Simulation summary

formula	system	method	remark	result
gas-phase reaction MoOCl4 + Si(OH)2(OSiH3)2 → Mo(OSi(OH)(OSiH3)2)(OH)Cl4	second reactant: a molecular model of a geminal silanol; surface modeled: silica	ωB97M-V//ωB97X-D3(BJ) (ωB97X-V for some structures)	-	Eckart tunneling correction factor for the highest transition state at 100 °C 2.7; Eckart tunneling correction factor for the highest transition state at 200 °C 1.8; Eckart tunneling correction factor for the highest transition state at 300 °C 1.5; Eckart tunneling correction factor for the highest transition state at 400 °C 1.3
protolytic elimination of H2 from SiHCl3 + HI to form SiCl3I in the gas phase	-	ωB97M-V//ωB97X-D3(BJ)	-	Eckart tunneling correction factor for the highest transition state at 100 °C 1.8; Eckart tunneling correction factor for the highest transition state at 200 °C 1.4; Eckart tunneling correction factor for the highest transition state at 300 °C 1.3; Eckart tunneling correction factor for the highest transition state at 400 °C 1.2
the gas-phase reaction SiCl3(CH2CH2CH3) + SiH(NH2)3 → SiHCl2(CH2CH2CH3) + SiCl(NH2)3	second reactant: a molecular model of a hydride on nitride; surface modeled: silicon nitride	ωB97M-V//ωB97X-D3(BJ)	-	Eckart tunneling correction factor for the highest transition state at 100 °C 1; Eckart tunneling correction factor for the highest transition state at 200 °C 1; Eckart tunneling correction factor for the highest transition state at 300 °C 1; Eckart tunneling correction factor for the highest transition state at 400 °C 1
the gas-phase reaction Al(CH3CH(CH3)O)(CH3)2 + Si(OCH3)(OSiH3)3 → Al(CH3CH(CH3)O)(CH3O)(CH3) + Si(CH3)(OSiH3)3	second reactant: a molecular model of a methoxy group; surface modeled: silica	ωB97M-V//ωB97X-D3(BJ)	-	Eckart tunneling correction factor for the highest transition state at 100 °C 1; Eckart tunneling correction factor for the highest transition state at 200 °C 1; Eckart tunneling correction factor for the highest transition state at 300 °C 1; Eckart tunneling correction factor for the highest transition state at 400 °C 1
the gas-phase oxidative addition Ru(CH2CHCH2)2 + H2 → RuH2(CH2CHCH2)2	-	ωB97M-V//ωB97X-D3(BJ)	-	Eckart tunneling correction factor for the highest transition state at 100 °C 1; Eckart tunneling correction factor for the highest transition state at 200 °C 1; Eckart tunneling correction factor for the highest transition state at 300 °C 1; Eckart tunneling correction factor for the highest transition state at 400 °C 1
gas-phase reaction MoCl5 + SiH(NH2)3 → MoHCl4 + SiCl(NH2)3	second reactant: a molecular model of a hydride on nitride; surface modeled: silicon nitride	ωB97M-V//ωB97X-D3(BJ)	-	Eckart tunneling correction factor for the highest transition state at 100 °C 1; Eckart tunneling correction factor for the highest transition state at 200 °C 1; Eckart tunneling correction factor for the highest transition state at 300 °C 1; Eckart tunneling correction factor for the highest transition state at 400 °C 1
homogeneous gas reaction in which VOCl3 and Zn(C2H5)2 swap ligands to yield VO(C2H5)Cl2 and Zn(C2H5)Cl	-	ωB97M-V//ωB97X-D3(BJ)	-	Eckart tunneling correction factor for the highest transition state at 100 °C 1; Eckart tunneling correction factor for the highest transition state at 200 °C 1; Eckart tunneling correction factor for the highest transition state at 300 °C 1; Eckart tunneling correction factor for the highest transition state at 400 °C 1
gas-phase reaction Hf(N(CH3)2)3Cp + SiH3NHSiH3 → Hf(N(SiH3)2)(N(CH3)2)3 + CpH	second reactant: a molecular model of an imide bridge; surface modeled: silicon nitride	ωB97M-V//ωB97X-D3(BJ)	-	Eckart tunneling correction factor for the highest transition state at 100 °C 3; Eckart tunneling correction factor for the highest transition state at 200 °C 1.9; Eckart tunneling correction factor for the highest transition state at 300 °C 1.5; Eckart tunneling correction factor for the highest transition state at 400 °C 1.4
gas-phase oxidative addition Ru(Me-amd)2(CO) + NH3 → RuH(Me-amd)2(NH2)(CO)	Me-amd: N,N'-dimethylacetamidinate	ωB97M-V//ωB97X-D3(BJ)	-	Eckart tunneling correction factor for the highest transition state at 100 °C 1.2; Eckart tunneling correction factor for the highest transition state at 200 °C 1.1; Eckart tunneling correction factor for the highest transition state at 300 °C 1.1; Eckart tunneling correction factor for the highest transition state at 400 °C 1.1
the gas-phase reaction MoO2Br2 + SiH(OSiH3)3 → MoO2(Si(OSiH3)3)Br + HBr	second reactant: a molecular model of a hydride; surface modeled: silica	ωB97M-V//ωB97X-D3(BJ)	another of the model's groups binds in the highest saddle, which may lie too low	Eckart tunneling correction factor for the highest transition state at 100 °C 1.1; Eckart tunneling correction factor for the highest transition state at 200 °C 1; Eckart tunneling correction factor for the highest transition state at 300 °C 1; Eckart tunneling correction factor for the highest transition state at 400 °C 1
homogeneous gas reaction in which Ga(C2H5)3 and Si2H6 swap ligands to yield GaH(C2H5)2 and CH3CH2SiH2SiH3	-	ωB97M-V//ωB97X-D3(BJ)	-	Eckart tunneling correction factor for the highest transition state at 100 °C 1.1; Eckart tunneling correction factor for the highest transition state at 200 °C 1; Eckart tunneling correction factor for the highest transition state at 300 °C 1; Eckart tunneling correction factor for the highest transition state at 400 °C 1
the gas-phase protolysis Pt(acac)2 + HI → Pt(acac)I + Hacac	Hacac: acetylacetone (enol), acac: acetylacetonate	ωB97M-V//ωB97X-D3(BJ)	-	Eckart tunneling correction factor for the highest transition state at 100 °C 1; Eckart tunneling correction factor for the highest transition state at 200 °C 1; Eckart tunneling correction factor for the highest transition state at 300 °C 1; Eckart tunneling correction factor for the highest transition state at 400 °C 1
gas-phase reaction Zr(N(CH3)2)4 + HOSiH2OSiH2OH → Zr(OSiH2OSiH2OH)(N(CH3)2)3 + HN(CH3)2	path: proton relay through the neighboring OH; second reactant: a molecular model of a pair of neighbouring silanols; surface modeled: silica	ωB97M-V//ωB97X-D3(BJ)	-	Eckart tunneling correction factor for the highest transition state at 100 °C 1; Eckart tunneling correction factor for the highest transition state at 200 °C 1; Eckart tunneling correction factor for the highest transition state at 300 °C 1; Eckart tunneling correction factor for the highest transition state at 400 °C 1
gas-phase silylation Ir(acac)(CO)2 + SiH2Cl2 → Ir(SiHCl2)(CO)2 + Hacac	Hacac: acetylacetone (enol), acac: acetylacetonate	ωB97M-V//ωB97X-D3(BJ)	-	Eckart tunneling correction factor for the highest transition state at 100 °C 1; Eckart tunneling correction factor for the highest transition state at 200 °C 1; Eckart tunneling correction factor for the highest transition state at 300 °C 1; Eckart tunneling correction factor for the highest transition state at 400 °C 1
exchange reaction MoO2Cl2(g) + SiH3N(CH3)2(g) → MoO2(N(CH3)2)Cl(g) + SiH3Cl(g)	-	ωB97M-V//ωB97X-D3(BJ)	-	Eckart tunneling correction factor for the highest transition state at 100 °C 1; Eckart tunneling correction factor for the highest transition state at 200 °C 1; Eckart tunneling correction factor for the highest transition state at 300 °C 1; Eckart tunneling correction factor for the highest transition state at 400 °C 1
protolytic elimination of C2H6 from Zn(C2H5)2 + HCl to form Zn(C2H5)Cl in the gas phase	-	ωB97M-V//ωB97X-D3(BJ)	-	Eckart tunneling correction factor for the highest transition state at 100 °C 1.8; Eckart tunneling correction factor for the highest transition state at 200 °C 1.4; Eckart tunneling correction factor for the highest transition state at 300 °C 1.3; Eckart tunneling correction factor for the highest transition state at 400 °C 1.2
gas-phase reaction Mo(CO)5 + B(OH)(OSiH3)2 → MoH(OB(OSiH3)2)(CO)5	second reactant: a molecular model of boron's hydroxyl; surface modeled: silica	ωB97M-V//ωB97X-D3(BJ)	-	Eckart tunneling correction factor for the highest transition state at 100 °C 3; Eckart tunneling correction factor for the highest transition state at 200 °C 1.9; Eckart tunneling correction factor for the highest transition state at 300 °C 1.6; Eckart tunneling correction factor for the highest transition state at 400 °C 1.4
the gas-phase silylation Al(CH3)3 + SiH4 → Al(SiH3)(CH3)2 + CH4	-	ωB97M-V//ωB97X-D3(BJ)	-	Eckart tunneling correction factor for the highest transition state at 100 °C 4.6; Eckart tunneling correction factor for the highest transition state at 200 °C 2.3; Eckart tunneling correction factor for the highest transition state at 300 °C 1.7; Eckart tunneling correction factor for the highest transition state at 400 °C 1.5
homogeneous gas reaction in which MoF6 and BCl3 swap ligands to yield MoClF5 and BCl2F	-	ωB97M-V//ωB97X-D3(BJ)	-	Eckart tunneling correction factor for the highest transition state at 100 °C 1; Eckart tunneling correction factor for the highest transition state at 200 °C 1; Eckart tunneling correction factor for the highest transition state at 300 °C 1; Eckart tunneling correction factor for the highest transition state at 400 °C 1
protolytic elimination of HCl from ZrCl4 + HI to form ZrCl3I in the gas phase	-	ωB97M-V//ωB97X-D3(BJ)	-	Eckart tunneling correction factor for the highest transition state at 100 °C 1.2; Eckart tunneling correction factor for the highest transition state at 200 °C 1.1; Eckart tunneling correction factor for the highest transition state at 300 °C 1.1; Eckart tunneling correction factor for the highest transition state at 400 °C 1
gas-phase abstraction reaction of RhCl(PF3)2 with SiH3 to give Rh(PF3)2 and SiH3Cl	-	ωB97M-V//ωB97X-D3(BJ)	-	Eckart tunneling correction factor for the highest transition state at 100 °C 1; Eckart tunneling correction factor for the highest transition state at 200 °C 1; Eckart tunneling correction factor for the highest transition state at 300 °C 1; Eckart tunneling correction factor for the highest transition state at 400 °C 1
the gas-phase silylation Ga(CH3)3 + SiHCl3 → Ga(SiCl3)(CH3)2 + CH4	-	ωB97M-V//ωB97X-D3(BJ)	-	Eckart tunneling correction factor for the highest transition state at 100 °C 4.2; Eckart tunneling correction factor for the highest transition state at 200 °C 2.2; Eckart tunneling correction factor for the highest transition state at 300 °C 1.7; Eckart tunneling correction factor for the highest transition state at 400 °C 1.5
the gas-phase oxidative addition Ni(PF3)3 + NH3 → NiH(NH2)(PF3)3	-	ωB97M-V//ωB97X-D3(BJ)	-	triplet-path quantum tunneling correction factor (Eckart method, highest TS, T = 100 °C) 3.8; triplet-path quantum tunneling correction factor (Eckart method, highest TS, T = 200 °C) 2.1; triplet-path quantum tunneling correction factor (Eckart method, highest TS, T = 300 °C) 1.7; triplet-path quantum tunneling correction factor (Eckart method, highest TS, T = 400 °C) 1.4
gas-phase insertion pathway from WF6 + SiH2 to W(SiH2F)F5	-	ωB97M-V//ωB97X-D3(BJ)	-	Eckart tunneling correction factor for the highest transition state at 100 °C 1; Eckart tunneling correction factor for the highest transition state at 200 °C 1; Eckart tunneling correction factor for the highest transition state at 300 °C 1; Eckart tunneling correction factor for the highest transition state at 400 °C 1